First-principles data

Q: What does DFT (r2SCAN) give for tetragonal WMo3 (space group P4/mmm, no. 123)?
A: The interband ε2 (0.5 eV) is 41, the interband ε2 (0.75 eV) is 26, the interband ε2 (1 eV) is 23, the interband ε2 (1.25 eV) is 19, the interband ε2 (1.5 eV) is 22 and the interband ε2 (2 eV) is 28.

Q: What does DFT (r2SCAN) give for tetragonal ZrCrP (space group I4/mmm, no. 139)?
A: The interband ε2 (0.5 eV) is 44, the interband ε2 (0.75 eV) is 29, the interband ε2 (1 eV) is 24, the interband ε2 (1.25 eV) is 24, the interband ε2 (1.5 eV) is 23 and the interband ε2 (2 eV) is 25.

Q: What does DFT (r2SCAN) give for orthorhombic NiZn2 (space group Cmcm, no. 63)?
A: The interband ε2 (3 eV) is 19 and the interband ε2 (5 eV) is 9.2.

Q: What does r2SCAN+U give for rhombohedral EuVF6 (space group R-3, no. 148)?
A: The interband ε2 (0.5 eV) is 2.6, the interband ε2 (0.75 eV) is 0.49, the interband ε2 (1 eV) is 0.07, the interband ε2 (1.25 eV) is 0.06, the interband ε2 (1.5 eV) is 0.08 and the interband ε2 (2 eV) is 0.08.

Task: estimate the DFT (r2SCAN) result for Sr2Ag4In5 (space group Immm).
Answer: interband ε2 (3 eV) 8.2 and interband ε2 (5 eV) 3.5

Q: What does DFT (r2SCAN) give for cubic MgAuGa (space group F-43m, no. 216)?
A: The interband ε2 (3 eV) is 2.8 and the interband ε2 (5 eV) is 4.1.

Q: What does r2SCAN+rVV10 give for monoclinic MgAu4Bi5 (space group C2/m, no. 12)?
A: The interband ε2 (3 eV) is 15 and the interband ε2 (5 eV) is 5.6.

Task: estimate the DFT (r2SCAN) result for tetragonal PdAg (space group I41/amd, no. 141).
Answer: interband ε2 (0.5 eV) 37, interband ε2 (0.75 eV) 29, interband ε2 (1 eV) 25, interband ε2 (1.25 eV) 21, interband ε2 (1.5 eV) 27 and interband ε2 (2 eV) 19